DFT results

r2SCAN with half a core hole gives a hydroxyl's O at interstitial H (charge +1) in amorphous In-Ga-Zn-O (In:Ga:Zn = 1:1:2) (remark: such values missed their lab check; a learned potential made the glass; some sites include a lasting rearrangement of the glass) an onset of the O K-edge absorption (where the cross-section reaches 0.25 Mb, with 1 eV broadening, calibrated to ZnO's measured peak, mean over 16 sites) of 533.77 eV, an onset of the O K-edge absorption (where the cross-section reaches 0.25 Mb, with 1 eV broadening, calibrated to ZnO's measured peak, lowest of 16 sites) of 532.90 eV, an onset of the O K-edge absorption (where the cross-section reaches 0.25 Mb, with 1 eV broadening, calibrated to ZnO's measured peak, highest of 16 sites) of 534.55 eV, a scatter (1σ) of the onset of the O K-edge absorption (over 16 sites) of 0.51 eV, an onset of the O K-edge absorption (where the cross-section reaches 0.25 Mb, with 1 eV broadening, calibrated to ZnO's measured peak, mean over the 3 sites where it's bonded to 1 Ga and 1 Zn) of 534.17 eV and an onset of the O K-edge absorption (where the cross-section reaches 0.25 Mb, with 1 eV broadening, calibrated to ZnO's measured peak, mean over the 4 sites where it's bonded to 2 In and 1 Zn) of 533.37 eV.
DD-RSH-CAM gives O$_{Sb}$ in zinc-blende gallium(III) antimonide (remark: a charge may not be stable; this method missed its lab check) a lowest stable charge of -3 e.
HSE06 ΔSCF on r2SCAN+rVV10 geometries predicts that a Cl atom (in C3H8ClOSi; bonded to Si; accepting an H bond from O) of the adsorbed product of the step O-Si(nPr)Cl2* + H2O → O-Si(nPr)Cl(OH)* + HCl (earlier: Si(nPr)Cl3 binds at O-H and loses Cl as HCl) on amorphous SiO2 with 4.1 OH per nm² (coverage 0.69 per nm²) (remark: its lab check passed, but had no case like this; one small patch, and a learned potential made the glass; the surface is metastable, as it has a lower form; the product may have lower forms) has a core-level Cl 2p3/2 binding energy (from the vacuum level of the adsorbate-free surface, calibrated to one measured line) of 205.57 eV.
BEEF-vdW on rescaled rev-vdW-DF2 geometries gives Cl in place of one N atom 4.3 Å below the TiN(100) surface (remark: the same calculation in rev-vdW-DF2 missed its lab check on pure metals) a substitution energy (Cl taken from gaseous HCl minus ½ H2, N returned to gaseous NH3 minus 3/2 H2) of 4.36 eV.